Simulation summary

[PBE+D3(BJ)] HfPtS4 (space group P2/m), +2% biaxial strain in the (100) plane: energy relative to the unstrained cell = 6.730 meV/atom, mean in-plane stress, positive in tension = 2.787 GPa
[r2SCAN] Al3Ga2PSb4 (space group R3m), under biaxial strain of +2% in the (0001) plane: energy relative to the unstrained cell = 8.547 meV/atom, mean in-plane stress, positive in tension = 2.461 GPa
[PET-OMat-S (machine-learned potential)] Zn3S2Se (space group Cc), -0.8% uniaxial strain along [100]: energy relative to the unstrained cell = 0.339 meV/atom, uniaxial stress, positive in tension = -0.655 GPa
[PBEsol] ScGa2InN4 (space group P3m1), ε_[0001] = -0.5%, uniaxial: energy relative to the unstrained cell = 0.214 meV/atom, uniaxial stress, positive in tension = -1.090 GPa
[PET-MAD-S 1.6 (machine-learned potential)] MgZnO2 (space group P3m1), +1.5% uniaxial strain along [0001]: energy relative to the unstrained cell = 1.021 meV/atom, uniaxial stress, positive in tension = 1.858 GPa
[PET-MAD-S 1.6+D3(BJ) (machine-learned potential)] BiSbSeTe2 (space group Cm), ε_[100] = -0.8%, uniaxial: energy relative to the unstrained cell = 0.158 meV/atom, uniaxial stress, positive in tension = -0.204 GPa
[r2SCAN] Zn6S5Se (space group P-4m2), +1.5% uniaxial strain along [110] (remark: doubtful: it includes the strain energy of another functional's geometry): energy relative to the unstrained cell = 0.160 meV/atom
[PBE] ZrPbO3 (space group Amm2), under biaxial strain of -2.4% in the (001) plane: energy relative to the unstrained cell = 14.09 meV/atom, mean in-plane stress, positive in tension = -6.324 GPa
[PET-OMAD-S+D3(BJ) (machine-learned potential)] ScSb3Se2Te4, 2D slab, uniaxial strain of +4.8% in the sheet plane, transverse to the shortest primitive vector: energy relative to the unstrained cell = 9.108 meV/atom, uniaxial stress, positive in tension = 2.054 N/m
[r2SCAN] Na5H7Se4O18 (space group P-1), +2.4% biaxial strain in the (010) plane, other dimensions held: energy relative to the unstrained cell = 2.439 meV/atom, mean in-plane stress, positive in tension = 1.712 GPa
[PBE+D3] Zn2HgSeTe2 (space group P3m1), under biaxial strain of -3.6% in the (0001) plane: energy relative to the unstrained cell = 20.77 meV/atom, mean in-plane stress, positive in tension = -3.348 GPa
[PET-OMat-S (machine-learned potential)] PtZr3S8 (space group R-3m), -3% biaxial strain parallel to (11-20), zero out-of-plane strain: energy relative to the unstrained cell = 12.29 meV/atom, mean in-plane stress, positive in tension = -3.155 GPa
[PET-OMAD-S+D3(BJ) (machine-learned potential)] InBiO3 (space group Pnma), under biaxial strain of +1% in the (001) plane: energy relative to the unstrained cell = 1.919 meV/atom, mean in-plane stress, positive in tension = 2.085 GPa
[Tersoff (force field)] ordered Ge0.75Si0.25 (space group R-3m), shear strain of +1.5% between the [11-20] and [1-100] directions: energy relative to the unstrained cell = 0.929 meV/atom, shear stress = 0.903 GPa
[PET-OMat-S (machine-learned potential)] ordered Ge0.5Si0.5O2 (space group C2), ε_[001] = -1.5%, uniaxial: energy relative to the unstrained cell = 0.884 meV/atom, uniaxial stress, positive in tension = -1.136 GPa
[EAM (force field)] Ni6PtFe (space group P4/mmm), shear strain of +1.12% between the [100] and [001] directions: energy relative to the unstrained cell = 0.510 meV/atom, shear stress = 1.304 GPa
[PET-MAD-S 1.6 (machine-learned potential)] In2CTe (space group R3m), +1.5% biaxial strain parallel to (0001), zero out-of-plane strain: energy relative to the unstrained cell = 4.888 meV/atom, mean in-plane stress, positive in tension = 2.041 GPa
[Stillinger-Weber (force field)] CdHgZnSe3 (space group Imm2), -1.5% uniaxial strain along [100]: energy relative to the unstrained cell = 1.408 meV/atom, uniaxial stress, positive in tension = -1.155 GPa
[MACE-MPA-0 (machine-learned potential)] Al2GaInO6 (space group R3), under biaxial strain of -1% in the (10-10) plane: energy relative to the unstrained cell = 2.152 meV/atom, mean in-plane stress, positive in tension = -3.494 GPa
[PET-OMat-S (machine-learned potential)] La3NbO7 (space group Cmcm), -3.6% biaxial strain in the (001) plane, other dimensions held: energy relative to the unstrained cell = 37.99 meV/atom, mean in-plane stress, positive in tension = -12.09 GPa
[MACE-MPA-0 (machine-learned potential)] MnCdSe2 (space group R-3m), under biaxial strain of -2.4% in the (0001) plane: energy relative to the unstrained cell = 7.905 meV/atom, mean in-plane stress, positive in tension = -2.390 GPa
[PBE] ilmenite-type LiNbO3 (space group R-3), +2.4% biaxial strain in the (0001) plane: energy relative to the unstrained cell = 10.86 meV/atom, mean in-plane stress, positive in tension = 6.308 GPa
[MACE-MPA-0 (machine-learned potential)] TiZrN2O (space group Cm), ε_[100] = -0.8%, uniaxial: energy relative to the unstrained cell = 0.197 meV/atom, uniaxial stress, positive in tension = -0.676 GPa
[EAM (force field)] Pd2PtFe9 (space group P4/mmm), under biaxial strain of +0.5% in the (001) plane: energy relative to the unstrained cell = 0.120 meV/atom, mean in-plane stress, positive in tension = 0.288 GPa
[PET-OMat-S (machine-learned potential)] AuLa (space group Cmcm), under biaxial strain of -0.5% in the (001) plane: energy relative to the unstrained cell = 0.380 meV/atom, mean in-plane stress, positive in tension = -0.444 GPa
[SevenNet-l3i5 (machine-learned potential)] CrPtO2 (space group C2/m), ε_[001] = -1.5%, uniaxial (remark: doubtful): energy relative to the unstrained cell = 1.969 meV/atom, uniaxial stress, positive in tension = -3.418 GPa
[PET-OMAD-S+D3(BJ) (machine-learned potential)] HfSSe (space group P3m1), +1% biaxial strain in the (0001) plane: energy relative to the unstrained cell = 1.883 meV/atom, mean in-plane stress, positive in tension = 1.389 GPa
[PET-MAD-S 1.6 (machine-learned potential)] Al2AsPO8 (space group I-4), under biaxial strain of -1.2% in the (001) plane: energy relative to the unstrained cell = 0.481 meV/atom, mean in-plane stress, positive in tension = -0.374 GPa
[PET-OMAD-S (machine-learned potential)] Ti4Si3Ge (space group P2/m), +1% biaxial strain in the (100) plane: energy relative to the unstrained cell = 1.419 meV/atom, mean in-plane stress, positive in tension = 1.538 GPa
[PBEsol] cubic perovskite TiBaO3, under biaxial strain of -3% in the (111) plane: energy relative to the unstrained cell = 30.53 meV/atom, mean in-plane stress, positive in tension = -13.51 GPa
[PET-OMat-S (machine-learned potential)] Sn2CuAu (space group P-3m1), under biaxial strain of +3% in the (0001) plane: energy relative to the unstrained cell = 14.13 meV/atom, mean in-plane stress, positive in tension = 3.416 GPa
[PET-MAD-S 1.6+D3(BJ) (machine-learned potential)] 2H-WSSe (space group P63mc), +3% shear strain between [1-100] and [11-20]: energy relative to the unstrained cell = 4.760 meV/atom, shear stress = 2.625 GPa